DFT results

- low-density non-crystalline InGaZnO₄ (mass density 4.75 g/cm³), Zn atom (bonded to 4 O at 1.89 to 2.14 Å), sample 8, generated by quenching, no defect introduced: r²SCAN (remark: such values missed their lab check; a learned potential made the glass) ⁶⁷Zn quadrupolar coupling constant C_Q 30.3 MHz, EFG asymmetry parameter η 0.82
- amorphous In-Zn oxide (In:Zn = 1:2), Zn atom (bonded to 4 O; 2.57 Å from the defect) at interstitial H (charge +1; as a hydroxyl; nearest metals Zn at 2.5 Å, Zn at 2.6 Å, In at 2.6 Å, In at 2.6 Å and Zn at 2.8 Å): HSE06 on r2SCAN geometries (remark: such values missed their lab check; a learned potential made the glass) ⁶⁷Zn quadrupolar coupling constant C_Q 26.1 MHz
- amorphous indium gallium zinc oxide with an atomic ratio of In:Ga:Zn = 1:2:1, Zn atom (bonded to 4 O; 2.48 Å from the defect) at interstitial H (charge -1; as a hydroxyl; nearest metals Zn at 2.5 Å, Zn at 2.5 Å, Zn at 2.5 Å, Ga at 3.2 Å and Ga at 3.2 Å): r²SCAN (remark: such values missed their lab check; a learned potential made the glass; metals trap two of the electrons, and in HSE06 such forms are almost never as stable as charge +1; includes a lasting rearrangement of the glass) ⁶⁷Zn quadrupolar coupling constant C_Q -23.3 MHz, EFG asymmetry parameter η 0.53
- amorphous Ga-Zn mixed oxide with a molar Ga-to-Zn ratio of 1:5, Zn atom (bonded to 4 O; 3.89 Å from the defect) (the lower in coupling of 2 such) at interstitial H (charge +1; as a hydroxyl; nearest metals Zn at 2.6 Å, Zn at 2.7 Å, Zn at 2.8 Å, Zn at 3.0 Å and Zn at 3.0 Å): r²SCAN (remark: such values missed their lab check; a learned potential made the glass; includes a lasting rearrangement of the glass) ⁶⁷Zn quadrupolar coupling constant C_Q 13.3 MHz, EFG asymmetry parameter η 0.69
- amorphous In-Zn mixed oxide with a molar In-to-Zn ratio of 1:3, Zn atom (bonded to 4 O at 1.96 to 2.10 Å) (the higher in coupling of 2 such), sample 4, generated by quenching, no defect introduced: LAK on r2SCAN geometries (remark: such values missed their lab check; a learned potential made the glass; the sign means little, as η is near 1) ⁶⁷Zn quadrupolar coupling constant C_Q 18.5 MHz
- amorphous In-Zn mixed oxide with a molar In-to-Zn ratio of 1:1, Zn atom (bonded to 4 O at 1.91 to 2.06 Å), sample 4, generated by quenching, no defect introduced: HSE06 on r2SCAN geometries (remark: such values missed their lab check; a learned potential made the glass) ⁶⁷Zn quadrupolar coupling constant C_Q 22.7 MHz
- amorphous In-Ga-Zn oxide (In:Ga:Zn = 3:1:2), Zn atom (bonded to 4 O; 3.66 Å from the defect) at interstitial H (charge -1; as a hydroxyl; nearest metals Ga at 2.4 Å, In at 2.6 Å, In at 2.7 Å, Zn at 3.3 Å and In at 3.6 Å): r²SCAN (remark: such values missed their lab check; a learned potential made the glass; it may ionize in a larger cell; metals trap two of the electrons, and in HSE06 such forms are almost never as stable as charge +1) ⁶⁷Zn quadrupolar coupling constant C_Q 24.2 MHz, EFG asymmetry parameter η 0.41
- amorphous indium gallium zinc oxide with an atomic ratio of In:Ga:Zn = 1:1:4, Zn atom (bonded to 4 O; 3.71 Å from the defect) at an O vacancy holding one H (charge -1; as H on metal; the missing O was bonded to 1 Ga and 2 Zn; nearest metals Zn at 1.6 Å, Zn at 1.7 Å, Zn at 2.1 Å, Zn at 2.2 Å and Zn at 3.3 Å): HSE06 on r2SCAN geometries (remark: such values missed their lab check; a learned potential made the glass; it may ionize in a larger cell; metals trap two of the electrons, and in HSE06 such forms are almost never as stable as charge +1; includes a lasting rearrangement of the glass) ⁶⁷Zn quadrupolar coupling constant C_Q -23.5 MHz
- amorphous indium gallium zinc oxide with an atomic ratio of In:Ga:Zn = 2:1:2, Zn atom (bonded to 4 O; 3.21 Å from the defect) at interstitial H (charge -1; as H on metal; nearest metals In at 1.8 Å, In at 2.0 Å, In at 3.0 Å, Ga at 3.0 Å and Zn at 3.2 Å): r²SCAN (remark: such values missed their lab check; a learned potential made the glass; usually not the lowest form at this charge) ⁶⁷Zn quadrupolar coupling constant C_Q -17.7 MHz, EFG asymmetry parameter η 0.62
- amorphous indium gallium zinc oxide with an atomic ratio of In:Ga:Zn = 1:3:2, Zn atom (bonded to 4 O; 3.50 Å from the defect) (the higher in coupling of 2 such) at an O vacancy holding one H (charge -1; as H on metal; the missing O was bonded to 3 Ga; nearest metals Ga at 1.4 Å, In at 2.1 Å, Zn at 2.4 Å, Ga at 3.3 Å and Ga at 3.4 Å): HSE06 on r2SCAN geometries (remark: such values missed their lab check; a learned potential made the glass; metals trap two of the electrons, and in HSE06 such forms are almost never as stable as charge +1; the sign means little, as η is near 1) ⁶⁷Zn quadrupolar coupling constant C_Q 30.2 MHz
- amorphous In-Zn mixed oxide with a molar In-to-Zn ratio of 1:5, Zn atom (bonded to 5 O at 1.95 to 2.38 Å), sample 1, generated by quenching, no defect introduced: HSE06 on r2SCAN geometries (remark: such values missed their lab check; a learned potential made the glass) ⁶⁷Zn quadrupolar coupling constant C_Q 23.5 MHz
- amorphous indium gallium zinc oxide with an atomic ratio of In:Ga:Zn = 1:1:2, Zn atom (bonded to 4 O; 2.93 Å from the defect) at an O vacancy (charge +2; the missing O was bonded to 1 In, 1 Ga and 2 Zn; nearest metals Zn at 2.4 Å, In at 2.5 Å, Zn at 2.7 Å, Zn at 2.9 Å and Ga at 3.0 Å): LAK on r2SCAN geometries (remark: such values missed their lab check; a learned potential made the glass; includes a lasting rearrangement of the glass) ⁶⁷Zn quadrupolar coupling constant C_Q 21.0 MHz
- amorphous In-Ga-Zn oxide (In:Ga:Zn = 5:1:6), Zn atom (bonded to 4 O; 3.14 Å from the defect) at an O vacancy holding two H (charge 0; as two H on metals; the missing O was bonded to 1 In, 1 Ga and 1 Zn; nearest metals Zn at 1.9 Å, Ga at 1.9 Å, In at 2.3 Å, Zn at 3.4 Å and Zn at 3.5 Å): LAK on r2SCAN geometries (remark: such values missed their lab check; a learned potential made the glass) ⁶⁷Zn quadrupolar coupling constant C_Q -17.5 MHz
- amorphous indium gallium zinc oxide with an atomic ratio of In:Ga:Zn = 2:1:3, Zn atom (bonded to 4 O at 1.89 to 2.06 Å), sample 1, generated by quenching, no defect introduced: r2SCAN with semicore states (remark: such values missed their lab check; a learned potential made the glass) ⁶⁷Zn quadrupolar coupling constant C_Q 33.4 MHz
- amorphous indium gallium zinc oxide with an atomic ratio of In:Ga:Zn = 2:1:1, Zn atom (bonded to 5 O; to 4 O without the defect; 2.56 Å from the defect) at interstitial H (charge -1; as a hydroxyl; nearest metals Zn at 2.5 Å, Zn at 2.6 Å, Ga at 2.7 Å, In at 2.8 Å and Ga at 3.0 Å): r²SCAN (remark: such values missed their lab check; a learned potential made the glass; the structure isn't a minimum in HSE06; metals trap two of the electrons, and in HSE06 such forms are almost never as stable as charge +1; includes a lasting rearrangement of the glass) ⁶⁷Zn quadrupolar coupling constant C_Q -21.3 MHz, EFG asymmetry parameter η 0.55
- amorphous indium gallium zinc oxide with an atomic ratio of In:Ga:Zn = 4:1:1, Zn atom (bonded to 4 O; 2.36 Å from the defect) at an O vacancy (charge 0; the missing O was bonded to 1 In, 1 Ga and 2 Zn; nearest metals Ga at 1.6 Å, In at 1.7 Å, Zn at 2.4 Å, Zn at 2.5 Å and Zn at 3.5 Å): HSE06 on r2SCAN geometries (remark: such values missed their lab check; a learned potential made the glass; the sign means little, as η is near 1) ⁶⁷Zn quadrupolar coupling constant C_Q 26.7 MHz